Relaxed structures from a DFT study of the aqueous cleavage of the Si-O bond of Si(OSiH3)2(CH3)-OSiH3 (a cluster model of a low-k organosilicate) by HF2⁻ with NH4⁺; 3 further explicit waters, its parts already together

They can include metastable forms and fragments. Learned potentials proposed many of the starting structures.

An intermediate (1 C, 2 F, 23 H, 1 N, 6 O and 4 Si atoms, singlet), relaxed in B3LYP-D4 in a continuum of water:
37
pbc="F F F"
C -0.599 2.873 1.034
Si -0.262 1.166 0.355
O -1.069 0.599 -0.986
Si -2.451 -0.199 -1.355
O 0.804 0.121 1.167
Si 1.018 -0.256 2.76
O 1.082 1.707 -0.689
Si 2.668 1.826 -0.298
F -1.589 0.453 1.391
F 0.601 -1.785 -2.774
N 0.636 0.948 -3.306
O -2.428 -2.008 2.021
O -0.708 -3.649 0.674
O 1.137 -2.108 -0.477
H -1.47 2.924 1.701
H 0.284 3.23 1.589
H -0.748 3.575 0.198
H -2.42 -1.601 -0.877
H -2.561 -0.207 -2.835
H -3.648 0.479 -0.8
H 0.559 0.857 3.624
H 2.469 -0.476 2.971
H 0.293 -1.496 3.122
H 3.378 0.524 -0.397
H 3.305 2.76 -1.265
H 2.868 2.364 1.073
H 1.114 -1.269 0.038
H 0.758 1.324 -2.33
H 0.612 -0.088 -3.24
H -0.246 1.288 -3.701
H 1.411 1.244 -3.908
H -2.119 -1.095 1.815
H -2.312 -2.101 2.978
H -0.309 -4.245 1.326
H -1.33 -3.075 1.193
H 0.449 -2.695 -0.044
H 0.824 -1.911 -1.749

An intermediate (1 C, 2 F, 23 H, 1 N, 6 O and 4 Si atoms, singlet), relaxed in B3LYP-D4 in a continuum of water:
37
pbc="F F F"
C 0.916 2.647 -0.529
Si 1.451 0.929 -0.063
O 2.627 0.121 -0.915
Si 4.222 -0.237 -0.73
O 0.281 0.224 -1.477
Si 0.817 -0.613 -2.825
O 0.533 0.028 1.006
Si 0.426 0.086 2.659
F 2.554 1.405 1.169
F -2.068 0.685 -1.276
N -2.753 -1.716 -0.229
O -3.645 -0.545 2.227
O -2.596 1.721 1.094
O -0.112 -2.626 0.344
H 1.246 2.869 -1.556
H -0.182 2.726 -0.52
H 1.33 3.41 0.144
H 5.046 0.995 -0.691
H 4.617 -1.051 -1.904
H 4.451 -1.022 0.507
H 1.408 -1.916 -2.456
H 1.768 0.195 -3.617
H -0.405 -0.853 -3.632
H -0.754 -0.728 3.033
H 0.237 1.478 3.128
H 1.631 -0.498 3.293
H -3.284 0.319 1.901
H -3.399 -2.318 -0.747
H -1.842 -2.2 -0.084
H -3.157 -1.458 0.696
H -2.571 -0.827 -0.753
H 0.201 -1.703 0.46
H -3.048 -0.807 2.944
H -2.399 1.393 0.178
H -3.233 2.441 0.975
H 0.442 -2.997 -0.359
H -0.759 0.441 -1.393

An intermediate (1 C, 2 F, 23 H, 1 N, 6 O and 4 Si atoms, singlet), relaxed in B3LYP-D4 in a continuum of water:
37
pbc="F F F"
C -0.923 -0.775 1.147
Si 0.547 -0.846 0.019
O 2.043 -1.273 0.574
Si 3.029 -2.592 0.577
O 0.487 -0.17 -1.498
Si 1.435 0.9 -2.333
O 1.138 1.005 0.663
Si 2.479 1.288 1.62
F -0.597 2.675 0.499
F 0.184 -2.421 -0.563
N -2.863 1.621 -0.456
O -2.395 -2.978 -1.42
O -2.214 -0.351 -2.363
O -1.322 2.752 3.06
H -0.784 -1.537 1.932
H -1.079 0.195 1.633
H -1.832 -1.05 0.592
H 2.406 -3.715 1.317
H 4.283 -2.19 1.256
H 3.333 -3.022 -0.809
H 2.854 0.76 -1.932
H 0.984 2.293 -2.113
H 1.289 0.566 -3.769
H 2.44 0.468 2.851
H 3.725 1.038 0.868
H 2.411 2.723 1.99
H -1.249 -0.3 -2.208
H -2.67 0.87 -1.163
H -3.374 1.214 0.334
H -3.442 2.351 -0.881
H -1.058 2.728 2.108
H -1.465 -2.916 -1.119
H -2.389 -3.652 -2.116
H -2.433 -1.27 -2.088
H -1.96 2.039 -0.105
H 0.395 1.754 0.587
H -1.413 1.82 3.307
